Crystal; Space group; Case; Functional; Remark; Slope of the formation energy with tensile biaxial strain in the (001) plane (charge -1, Fermi level at the valence band top) [meV/%]; Slope of the formation energy with tensile strain under uniaxial stress along [100] (charge -1, Fermi level at the valence band top) [meV/%]
ordered Hf0.5Zr0.5O2; Pc; Mg_Hf, ordered alloy, ground-state structure in each charge state; DD-r²SCAN; "the supercell may bias an open shell's anisotropy; not checked against measurements"; 23; 31